Computed values

r2SCAN+rVV10 predicts that amorphous In66Hf23Al11 oxide (remark: a learned potential made the glass) has a density of 7.201 g/cm³, a Young's modulus of 116 GPa, a mean coordination of the cations of 5.65, a mean bond length of 2.112 Å and a formation energy of -2.43 eV/atom.
r2SCAN meta-GGA gives melt-quenched amorphous (SiO2)0.747(SrO)0.2(La2O3)0.053 (remark: a learned potential made the glass) a static dielectric constant of 7.96.
r2SCAN with HSE06's shift gives melt-quenched amorphous (Ga2O3)0.524(In2O3)0.381(GeO2)0.095 (remark: a learned potential made the glass) a refractive index at 633 nm of 1.989.
r2SCAN with HSE06's shift predicts that melt-quenched amorphous (HfO2)0.589(SiO2)0.3(Al2O3)0.111 (remark: a learned potential made the glass) has a theoretical Tauc gap of 5.81 eV and a refractive index at 633 nm of 1.852.
r2SCAN+rVV10 predicts that amorphous Si89N11 at 2.416 g/cm³ (remark: a learned potential made the glass) has a Young's modulus of 130 GPa, a mean bond length of 2.255 Å, a formation energy of 0.0652 eV/atom and a pressure of 0.36 GPa.
r2SCAN with HSE06's shift gives melt-quenched amorphous Ge16Sb34Se50 (at.%) (remark: a learned potential made the glass; this method failed a lab check: Tauc gap, between like materials) a theoretical Tauc gap of 0.965 eV.
r2SCAN+rVV10 predicts that melt-quenched amorphous As5Te60Se35 (at.%) (remark: a learned potential made the glass) has a density of 5.297 g/cm³, a Young's modulus of 16.8 GPa, a mean coordination of 2.23, a mean bond length of 2.669 Å and a formation energy of 0.0982 eV/atom.
r2SCAN with HSE06's shift gives melt-quenched amorphous Ga20Ge34Te30Se16 (at.%) (remark: a learned potential made the glass; this method failed a lab check: Tauc gap, between like materials) a theoretical Tauc gap of 0.839 eV.